Relaxed structures from a DFT study of Zn on Hf's site near the interface of amorphous HfO2 on amorphous InGaZnO4

They can include metastable forms and reference structures, such as a clean host or a free molecule. Learned potentials proposed many of the starting structures, and made any amorphous part.

A periodic cell (Ga40Hf79In40O320Zn41, charge +1, net moment 1 μB), relaxed in HSE06:
520
Lattice="11 11 0 -11 11 0 0 0 26.3517" pbc="T T T"
O 7.907 12.041 0.041
O 6.063 8.448 0.121
O -3.049 12.123 0.061
O -4.955 8.422 0.161
In 1.701 9.346 0.216
In -9.281 9.355 0.206
O 4.352 16.747 0.43
O 4.392 5.822 0.466
O 5.161 11.124 0.478
O -7.554 8.33 0.617
O -5.504 11.143 0.604
Ga 0.968 4.277 0.662
O 3.431 8.339 0.661
Ga 0.859 15.334 0.706
In -1.424 2.147 0.855
O -0.545 5.586 0.867
O -0.616 16.614 0.883
Zn -5.782 13.093 0.986
In -1.387 13.119 0.968
Zn 5.236 13.055 1.007
O 0.214 7.968 1.09
O 0.214 18.982 1.107
O -3.258 9.789 1.527
O 7.681 9.786 1.517
Zn -4.015 7.454 1.612
O -3.781 5.402 1.675
Zn 7.01 7.604 1.66
O -3.794 16.499 1.727
In -6.146 9.553 1.803
In 4.822 9.61 1.822
O 1.905 5.354 1.908
In -1.262 9.497 1.884
O -10.235 10.295 1.858
O 0.743 10.295 1.855
In -9.078 12.037 1.901
In 1.89 12.036 1.941
In -1.271 20.567 1.883
O 0.828 2.846 1.975
Zn -3.75 11.608 2.038
Zn 7.292 11.608 2.048
O 0.737 13.825 1.973
O 1.842 16.36 1.969
Ga -1.957 5.483 2.192
O -7.318 13.153 2.21
O 3.647 13.159 2.206
In 3.642 17.612 2.191
In 3.649 6.649 2.251
O -2.193 7.422 2.303
Ga -1.979 16.542 2.262
O -2.176 18.486 2.34
Ga 0.666 6.716 2.395
O -4.391 13.449 2.384
O 6.632 13.43 2.357
Ga 0.664 17.776 2.45
O -1.729 3.64 2.603
O 9.288 11.867 2.629
O -1.763 11.917 2.716
O -1.754 14.7 2.657
O -5.639 7.741 2.781
O 5.361 7.808 2.801
O -7.761 10.447 2.799
Zn 2.986 3.784 2.899
O 3.192 10.447 2.851
Zn 2.967 14.797 2.893
Zn -4.791 15.246 2.887
Zn 6.215 15.223 2.923
O 1.967 7.804 3.094
O 2.014 18.829 3.084
O -5.123 10.826 3.398
O 5.865 10.872 3.384
O 4.522 4.92 3.459
O 4.517 15.901 3.461
O -0.509 5.899 3.599
Ga -9.343 9.621 3.557
Ga 1.606 9.595 3.575
O -0.507 16.947 3.64
Zn -6.725 11.93 3.709
Zn 4.239 11.941 3.719
In 0.135 3.83 3.768
Zn -2.857 13.459 3.835
Zn 8.173 13.457 3.827
In 0.11 14.855 3.798
O -0.663 9.281 3.936
O -0.666 20.305 3.938
O -9.75 11.612 4.091
O 1.215 11.613 4.103
O -3.334 5.983 4.533
In -1.868 7.574 4.508
In -1.861 18.62 4.539
O 2.018 4.039 4.57
In -0.808 11.379 4.609
In 10.219 11.38 4.589
O 2.004 15.018 4.573
O -3.318 17.012 4.556
In -5.202 7.187 4.751
In 5.812 7.21 4.76
Ga 6.854 10.397 4.832
O 3.695 6.861 4.931
Ga -4.14 10.368 4.853
O 3.687 17.843 4.949
O -3.696 8.635 4.97
O 7.304 8.671 4.972
O 6.794 14.277 5.022
O -4.202 14.276 5.063
O -0.764 2.638 5.179
O 8.194 11.68 5.222
O -0.773 13.647 5.205
O -2.815 11.652 5.264
O -8.915 9.435 5.409
O 2.054 9.426 5.422
O -7.237 12.692 5.397
O 3.748 12.703 5.409
In 3.648 4.863 5.543
In 3.635 15.848 5.544
Ga -3.735 4.815 5.895
Ga -3.732 15.826 5.902
Ga -7.987 8.029 6.129
Ga 3.008 8.03 6.125
In -8.96 11.611 6.083
In 2.017 11.617 6.087
Zn -5.55 13.155 6.072
Zn 5.446 13.163 6.059
O -5.358 5.613 6.307
O -5.016 11.073 6.332
O 5.99 11.091 6.319
O -5.356 16.635 6.302
O -1.072 7.484 6.452
O -0.036 10.739 6.501
O -1.079 18.504 6.483
O -0.022 21.74 6.493
O -6.238 8.471 6.722
O 4.759 8.484 6.713
Zn 0.385 8.787 6.756
Zn 0.393 19.794 6.769
Ga -0.348 3.043 6.932
Ga -0.362 14.047 6.952
Ga -3.261 11.963 7.101
Ga 7.749 11.978 7.078
O 0.079 4.755 7.428
O -2.668 4.893 7.399
O 1.83 7.427 7.376
O 0.068 15.762 7.441
O -2.677 15.897 7.418
O 1.826 18.436 7.379
Ga -6.119 10.141 7.475
Ga 4.879 10.157 7.461
O 1.013 1.915 7.593
O 3.308 4.52 7.559
Ga -1.229 6.081 7.581
O 1.001 12.915 7.604
O 3.291 15.518 7.561
Ga -1.242 17.089 7.597
Zn -5.452 6.959 7.734
Zn 5.541 6.973 7.734
O -7.864 10.696 7.7
O 3.132 10.706 7.691
O -4.526 13.229 7.723
O 6.484 13.248 7.697
O -1.794 2.167 7.754
O -1.804 13.165 7.778
Zn 1.752 5.609 8.082
O -2.547 10.586 8.093
O 8.455 10.596 8.069
Zn 1.742 16.615 8.084
In -0.609 11.377 8.438
In 10.397 11.381 8.425
O -3.828 7.286 8.707
O 7.173 7.3 8.696
O 0.587 9.524 8.833
O 0.588 20.528 8.84
In -3.196 3.457 8.921
In -3.201 14.45 8.934
O -5.26 10.402 9.049
O 5.739 10.42 9.035
Zn 2.03 2.258 9.16
Ga 2.365 9.995 9.246
Zn 2.023 13.259 9.165
Ga 4.204 4.535 9.257
O 4.504 6.437 9.266
O -0.762 6.66 9.328
In -3.453 9.194 9.281
In 7.547 9.208 9.265
Ga -8.632 9.993 9.254
Ga 4.195 15.536 9.252
O 4.498 17.435 9.265
O -0.77 17.663 9.342
Zn 5.496 12.399 9.447
Zn -5.498 12.385 9.459
O -7.067 13.687 9.55
O 3.927 13.69 9.551
O -7.383 8.9 10.021
O 3.622 8.903 10
O -4.898 15.487 10.006
O 6.099 15.481 9.999
O 2.393 5.399 10.108
Ga -0.113 8.319 10.06
O 2.385 16.395 10.109
Ga -0.116 19.324 10.067
O -8.851 11.467 10.275
O 2.144 11.465 10.274
O -3.829 12.962 10.304
O 7.174 12.961 10.278
O -0.907 0.907 10.386
O -0.914 11.897 10.398
In 6.318 6.606 10.544
Ga 3.145 7.139 10.544
Ga 3.14 18.132 10.546
O -2.001 3.962 10.604
In -4.688 6.596 10.554
O -1.735 9.003 10.601
O -2.019 14.964 10.635
O -1.739 20.021 10.597
Ga -1.391 5.688 10.782
Ga -1.398 16.689 10.795
O 1.355 2.751 10.945
O 1.344 13.75 10.948
O 1.377 7.897 11.068
O -4.529 8.773 11.1
O 6.468 8.785 11.084
Ga -6.1 9.835 11.113
Ga 4.897 9.85 11.092
O 1.371 18.889 11.074
O -5.977 11.661 11.304
O 5.021 11.676 11.296
In -2.67 11.689 11.387
In 8.33 11.686 11.361
Zn -10.358 11.613 11.548
Ga 1.696 4.408 11.626
O -2.842 6.424 11.617
Zn 0.638 11.605 11.558
In -7.623 12.846 11.568
In 3.367 12.847 11.572
Ga 1.682 15.408 11.627
O -2.846 17.441 11.62
Zn -4.216 14.378 11.702
Zn 6.767 14.367 11.688
O -0.014 5.203 11.901
O -6.472 6.732 11.874
O 4.539 6.739 11.875
O -0.02 16.211 11.911
O 3.48 3.918 12.149
O 3.454 14.916 12.169
In -1.145 3.25 12.467
In -2.434 8.445 12.535
In -1.147 14.255 12.493
In -2.437 19.456 12.531
O 0.276 9.956 12.578
O 0.292 20.957 12.569
O -6.774 9.415 12.799
O 4.212 9.424 12.769
Ga 4.454 5.225 12.883
O -3.082 13.179 12.917
O 7.925 13.182 12.885
Ga 4.441 16.223 12.888
Ga 1.029 8.326 12.95
O -2.895 10.513 13.026
O 8.094 10.521 13.002
Ga 1.03 19.322 12.955
O 6.164 15.532 13.149
O -0.232 1.573 13.187
O -0.251 12.563 13.192
O -4.822 15.539 13.168
O -0.63 7.48 13.346
O -8.362 12.034 13.324
O 2.615 12.026 13.317
O 1.995 6.704 13.441
O -0.634 18.488 13.354
Zn -5.486 8.261 13.503
Zn 5.503 8.262 13.462
O 1.987 17.7 13.457
O 1.161 3.921 13.592
O 1.12 14.912 13.604
Zn -3.255 5.801 13.706
Zn -3.258 16.824 13.728
O -3.78 7.64 13.837
O 7.213 7.659 13.835
Zn -0.767 10.728 13.947
Zn 10.257 10.729 13.939
O -1.617 4.611 13.989
O -1.639 15.623 14.003
Hf 0.216 5.731 14.12
Zn -7.76 10.328 14.14
Zn 3.245 10.325 14.129
Hf 0.208 16.734 14.132
Hf 1.415 2.126 14.459
Hf 1.397 13.113 14.466
Hf -3.588 11.993 14.644
Hf 7.415 11.988 14.614
O 4.242 5.518 14.71
O 1.826 8.857 14.737
O 4.245 16.527 14.716
O 1.83 19.854 14.751
O -5.364 13.274 15.091
O 5.643 13.273 15.071
Hf 2.975 7.146 15.251
O -6.296 8.207 15.344
O 4.702 8.216 15.301
Hf 2.97 18.142 15.269
O -2.058 10.903 15.411
O 8.948 10.899 15.379
Hf -5.34 15.255 15.394
Hf 5.662 15.25 15.394
O -10.351 11.32 15.507
O 0.637 11.316 15.526
O -3.659 5.197 15.661
O 6.073 10.842 15.693
O -4.936 10.851 15.733
O -2.583 13.37 15.749
O 8.428 13.368 15.711
O -3.674 16.23 15.703
O 1.638 5.679 15.817
O 2.851 13.614 15.839
O 1.631 16.672 15.833
O 0.094 2.795 15.938
O -0.803 6.014 15.91
O -8.137 13.604 15.861
O 0.076 13.786 15.949
O -0.81 17.019 15.922
O 3.329 10.736 16.04
O -7.692 10.749 16.055
Hf -1.824 4.28 16.188
Hf -1.828 15.28 16.204
Hf -6.507 12.264 16.521
Hf 4.502 12.263 16.501
Hf -1.009 1.164 16.561
Hf -1.016 12.152 16.607
Hf 5.836 9.049 16.737
Hf -9.697 9.746 16.71
Hf 1.296 9.734 16.698
Hf -5.169 9.047 16.775
O -3.497 8.04 16.944
O 7.505 8.043 16.931
O 2.398 7.865 17.123
O -0.203 8.255 17.137
O 2.403 18.862 17.149
O -0.196 19.263 17.133
O -5.635 15.336 17.332
O 5.384 15.308 17.334
Hf 0.596 6.406 17.436
Hf 1.75 3.337 17.487
Hf 1.739 14.351 17.47
Hf 0.581 17.408 17.451
O -0.119 4.343 17.653
O -0.148 15.33 17.665
O -0.549 10.592 17.84
O 10.47 10.61 17.803
O 5.086 7.426 17.881
O -2.695 4.64 17.961
O -5.903 7.455 17.963
O 5.833 12.476 18.01
O -5.137 12.56 18.017
O -2.709 15.605 17.974
Hf -1.966 8.752 18.132
Hf -4.247 17.134 18.107
Hf -1.961 19.762 18.125
Hf -4.258 6.114 18.174
O 3.457 13.286 18.244
O -1.659 1.993 18.293
O 2.241 10.261 18.339
O -7.517 13.287 18.282
O -8.763 10.233 18.378
O -1.701 12.934 18.351
O 2.099 5.145 18.546
O 5.093 9.933 18.476
O -5.956 10.006 18.457
O -3.074 10.396 18.541
O 7.955 10.412 18.539
O 2.079 16.143 18.549
O 1.018 12.979 18.65
O 1.043 1.955 18.656
Hf -7.492 8.509 19.003
Hf 3.549 8.517 18.96
Hf 5.209 14.198 19.124
Hf -5.801 14.306 19.14
O -2.876 7.19 19.217
O -2.87 18.182 19.187
Hf -1.181 3.791 19.301
O -0.413 6.133 19.334
Hf -1.198 14.731 19.311
O -0.428 17.13 19.325
Hf -4.709 11.357 19.622
Hf 9.665 11.42 19.626
O -5.161 5.264 19.708
O 1.675 7.765 19.657
Hf 6.308 11.255 19.718
Hf -1.376 11.356 19.695
Hf -8.429 11.826 19.692
Hf 2.546 11.85 19.66
O -5.175 16.343 19.679
O 1.641 18.772 19.696
O -1.03 19.987 19.949
O -1.035 8.998 19.979
O 6.829 13.469 20.137
O -4.208 13.554 20.176
O 4.544 12.25 20.342
Hf 1.38 5.757 20.365
O -6.441 12.259 20.441
Hf 1.36 16.753 20.374
O -2.369 4.775 20.553
O -6.819 7.49 20.641
O 4.268 7.628 20.619
O 2.978 9.924 20.59
O -10.492 11.171 20.607
O 0.503 11.163 20.617
O -2.38 15.733 20.557
O 0.429 4.026 20.706
O -7.998 9.926 20.675
O 0.399 15.006 20.707
O -1.322 2.21 20.754
O -1.339 13.153 20.801
O 4.161 14.78 20.778
O -6.887 14.919 20.767
Hf -1.747 6.686 20.931
O -3.019 11.13 20.931
O 8.105 11.165 20.905
Hf -1.763 17.641 20.899
Hf 0.844 9.11 20.978
Hf 0.749 20.117 21.035
O -5.166 9.727 21.127
O 5.987 9.918 21.406
O -8.715 12.989 21.355
O 2.268 12.973 21.38
Hf 4.673 5.806 21.556
Hf 4.678 16.622 21.587
Hf -3.459 3.485 21.712
O 0.173 7.069 21.733
O 0.13 17.991 21.744
Hf 0.387 2.211 21.843
Hf -3.486 14.526 21.782
O -3.096 18.805 21.85
O -3.134 7.802 21.874
Hf 0.375 13.204 21.865
O 2.557 5.966 21.973
O 2.515 16.867 21.998
Hf -6.874 8.931 22.241
Hf 4.184 9.247 22.223
O -4.466 5.144 22.291
Hf 4.123 13.299 22.315
Hf -6.88 13.493 22.308
O -4.526 16.191 22.287
Hf -3.136 9.749 22.443
Hf 7.89 9.766 22.362
O -5.314 10.389 22.427
O -0.942 20.516 22.544
O 2.076 8.715 22.578
O -1.065 9.589 22.609
O 2.055 19.617 22.58
O 4.057 11.224 22.831
O -1.998 5.652 22.869
O -4.887 13.389 22.913
O 6.166 13.389 22.86
O -2.089 16.601 22.873
O -5.908 7.278 23.029
O 5.082 7.406 23.045
O 4.163 15.256 23.215
O -2.298 2.896 23.258
O 4.108 4.292 23.258
O -2.353 13.856 23.315
O 0.556 0.77 23.397
Hf 1.546 6.993 23.44
O 0.424 3.351 23.491
O 0.551 11.802 23.46
O 0.366 14.367 23.515
Hf -3.769 17.736 23.539
Hf 1.504 17.902 23.452
Hf -3.727 6.667 23.568
O -7.818 12.71 23.939
O 8.493 11.093 23.985
O 7.217 8.769 24.089
O -2.656 11.058 24.09
O -3.777 8.68 24.172
Hf -1.257 4.379 24.332
O -7.038 9.241 24.345
Hf 10.372 10.387 24.349
O 3.225 13.082 24.276
Hf -1.327 15.388 24.341
Hf -0.678 10.418 24.397
O 3.95 9.292 24.481
O 0.13 6.012 24.571
O 6.113 11.319 24.591
Hf 7.303 12.994 24.578
O 0.068 16.995 24.6
O 2.971 6.406 24.711
Hf -3.787 13.087 24.701
O 2.974 17.357 24.682
Hf 1.276 1.946 24.939
O -5.108 5.865 24.907
O 5.86 5.9 24.885
O 0.602 8.65 24.859
Zn -7.055 11.134 24.908
O -5.088 11.345 24.892
Hf 4.117 11.257 24.877
O 0.605 19.609 24.874
Hf 1.183 13.043 24.999
Hf 4.062 4.505 25.239
Hf 3.997 15.401 25.186
O -2.481 6.285 25.27
Hf -6.414 7.489 25.293
Hf 4.582 7.519 25.337
O -2.545 17.407 25.266
O -2.706 3.567 25.621
O -2.836 14.703 25.579
O -5.474 14.117 25.719
O 5.568 14.094 25.726
Hf -0.827 7.249 25.838
Hf -3.706 10.004 25.83
Hf 7.293 10.028 25.773
O -0.185 0.762 25.871
O -0.178 3.299 25.901
O 2.37 3.601 25.911
O -1.694 9.208 25.879
O -0.206 11.777 25.93
O -0.297 14.32 25.935
Hf -0.843 18.279 25.865
O -1.705 20.237 25.87
O 2.235 14.707 25.969
O 2.372 11.39 26.124
Zn -4.102 4.813 26.218
O -8.613 11.398 26.165
Zn -4.031 16.061 26.242
